[r²SCAN+rVV10//rev-vdW-DF2] the reaction CHCC(O)CCHCHC* → CCHCHCC(C)O* + CH* on Ir(111) (remark: the same calculation in rev-vdW-DF2 missed its lab check): activation barrier relative to the adsorbed reactant = 1.31 eV
[RPBE//rev-vdW-DF2] N2H4(ads) → 2 NH2(ads) on Mo(110) with 10.7 preadsorbed F atoms per nm², 1.12 nm² cell (remark: the layer has a lower arrangement that the search missed): activation barrier relative to the adsorbed reactant = 0.88 eV, reverse reaction barrier with respect to separately adsorbed products = 2.66 eV, ΔETS relative to the clean surface (gas-phase reference for both) = 0.17 eV